Computed values

compound  space group  theory  magnetic moment per atom [μB per atom]
Pt5Bi4Te2  #164  r2SCAN+rVV10  0.00